With PET-OMat-S (machine-learned potential), we obtain for neutral nickel on the gold site in NiAu2Zn (P4/mmm) (relative to the pure elements, supercell of 32 atoms) a defect formation energy of 0.24 eV.
With r2SCAN+rVV10, we obtain for neutral gold on the nickel site in ScNi2Au (P4/mmm) (relative to the pure elements, supercell of 32 atoms) a defect formation energy of 0.56 eV.
With r2SCAN+rVV10, we obtain for a neutral missing germanium atom (site 3 of 4) in ordered Ge0.6Si0.4 (I-4m2) (Ge-rich limit, 30-atom supercell) a defect formation energy of 3.27 eV.
Calculations on a neutral missing vanadium atom in VMo2 (Cmcm) (Mo-rich limit, 36-atom supercell) with r²SCAN yield a defect formation energy of 3.59 eV.
With HSE, we obtain for a neutral boron interstitial in CaMg2Cu2 (C2/m) (relative to the pure elements, supercell of 45 atoms) (remark: doubtful: it includes the strain energy of another functional's geometry) a defect formation energy of 1.62 eV.
With GGA-PBEsol, we obtain for a neutral missing platinum atom in Sc4Pt2AgCu (R-3m) (relative to the pure elements, supercell of 32 atoms) a defect formation energy of 3.30 eV.
With GGA-PBEsol, we obtain for a neutral missing selenium atom (next to 4 Pb and 2 Sn) in PbSnSeTe (Pmm2) (relative to the pure elements, supercell of 32 atoms) a defect formation energy of 2.06 eV.
Calculations on a neutral Bi vacancy (site 2 of 4) in Bi4Sb2Se3Te6 (P3m1) (45-atom cell, from the pure elements) with LDA (remark: doubtful: it includes the strain energy of another functional's geometry) yield a defect formation energy of 3.05 eV.
With r²SCAN, we obtain for neutral germanium on the platinum site in a sheet of Ge2PtS2Te2 (relative to the pure elements, supercell of 35 atoms) a defect formation energy of 2.09 eV.
Calculations on neutral yttrium on the scandium site (site 3 of 4) in YSc2GaN4 (R3m) (relative to the pure elements, supercell of 48 atoms) with r2SCAN+D3(BJ) yield a defect formation energy of 0.58 eV.
Calculations on neutral silver on the palladium site (next to 4 Ag, 2 Bi and 6 Pd) in Pd5Ag2Bi (C2/m) (relative to the pure elements, supercell of 32 atoms) with HSE (remark: doubtful: it includes the strain energy of another functional's geometry) yield a defect formation energy of 0.51 eV.
Calculations on a neutral Ca-on-Rh antisite in Ca2RhN2 (I4/mmm) (25-atom cell, from the pure elements) with HSE (remark: doubtful: it includes the strain energy of another functional's geometry) yield a defect formation energy of 0.21 eV.
With HSE, we obtain for a neutral Ta-on-Mo antisite in Ta2Mo2C3 (P-1) (28-atom cell, from the pure elements) (remark: doubtful: it includes the strain energy of another functional's geometry) a defect formation energy of -1.17 eV.
Calculations on a neutral Te interstitial in CsTe4 (P21/c) (40-atom cell, Cs-rich) with GGA-PBEsol yield a defect formation energy of 1.38 eV.
With SevenNet-0 (machine-learned potential), we obtain for a neutral missing lead atom (site 1 of 3) in MgPb3S2Se2 (Pmm2) (relative to the pure elements, supercell of 32 atoms) a defect formation energy of 1.69 eV.
With r²SCAN, we obtain for neutral lanthanum on the tin site in La5AgSn2 (I4/mmm) (relative to the pure elements, supercell of 32 atoms) a defect formation energy of 2.63 eV.
Calculations on a neutral missing copper atom in SrCuTiH6 (F-43m) (relative to the pure elements, supercell of 36 atoms) with GGA-PBEsol yield a defect formation energy of 0.81 eV.
Calculations on a neutral missing cobalt atom in Rh3Co (P63/mmc) (Co-rich limit, 24-atom supercell) with HSE (remark: doubtful: it includes the strain energy of another functional's geometry) yield a defect formation energy of 1.46 eV.
Calculations on neutral aluminum on the platinum site in Pt2CuAl6 (Immm) (relative to the pure elements, supercell of 36 atoms) with HSE (remark: doubtful: it includes the strain energy of another functional's geometry) yield a defect formation energy of 2.99 eV.
With r2SCAN+D3(BJ)-ATM, we obtain for a neutral hydrogen interstitial in MgSc2InN (P4/mmm) (relative to the pure elements, supercell of 30 atoms) a defect formation energy of 0.19 eV.
Calculations on neutral manganese on the silicon site in WMn2Si (P4/mmm) (relative to the pure elements, supercell of 32 atoms) with OFR2 (remark: doubtful: it includes the strain energy of another functional's geometry) yield a defect formation energy of 0.65 eV.
Calculations on a neutral missing titanium atom (site 2 of 4) in Ti4V2C3N3 (P4mm) (relative to the pure elements, supercell of 48 atoms) with GGA-PBEsol yield a defect formation energy of 6.55 eV.
Calculations on a neutral missing selenium atom in Pb7S5Se2 (R-3m) (relative to the pure elements, supercell of 42 atoms) with rSCAN (remark: doubtful: it includes the strain energy of another functional's geometry) yield a defect formation energy of 2.56 eV.
With SevenNet-l3i5 (machine-learned potential), we obtain for a neutral O interstitial in InSeS (P21/c) (24-atom cell, from the pure elements) a defect formation energy of -0.91 eV.
With rev-vdW-DF2, we obtain for neutral tin on the palladium site (site 1 of 4) in Pd9AuSn2 (P4/mmm) (relative to the pure elements, supercell of 24 atoms) (remark: doubtful: it includes the strain energy of another functional's geometry) a defect formation energy of -0.85 eV.
Calculations on a neutral iodine self-interstitial in Cs3MnI5 (I4/mcm) (relative to the pure elements, supercell of 36 atoms) with HSE (remark: doubtful: it includes the strain energy of another functional's geometry) yield a defect formation energy of 0.89 eV.
With OFR2, we obtain for a neutral missing germanium atom (site 2 of 5) in ordered Sn0.125Ge0.875 (C2/m) (Ge-rich limit, 32-atom supercell) (remark: doubtful: it includes the strain energy of another functional's geometry) a defect formation energy of 2.08 eV.
With HSE, we obtain for a neutral missing germanium atom in SnGeSi (I-4m2) (relative to the pure elements, supercell of 30 atoms) (remark: doubtful: it includes the strain energy of another functional's geometry) a defect formation energy of 2.73 eV.
Calculations on neutral scandium on the niobium site in ScNbSi (I4/mmm) (relative to the pure elements, supercell of 30 atoms) with BEEF-vdW (remark: doubtful: it includes the strain energy of another functional's geometry) yield a defect formation energy of 0.15 eV.
With LDA, we obtain for neutral indium on the gallium site in In3GaTeS3 (Pm) (relative to the pure elements, supercell of 32 atoms) (remark: doubtful: it includes the strain energy of another functional's geometry) a defect formation energy of -0.13 eV.
Calculations on a neutral missing arsenic atom in Cs4Au2AsBi (Amm2) (relative to the pure elements, supercell of 32 atoms) with r2SCAN+D3(BJ) yield a defect formation energy of 2.73 eV.
With SevenNet-0 (machine-learned potential), we obtain for a neutral missing palladium atom in Y3PdZn2 (P4/mmm) (relative to the pure elements, supercell of 24 atoms) a defect formation energy of 1.99 eV.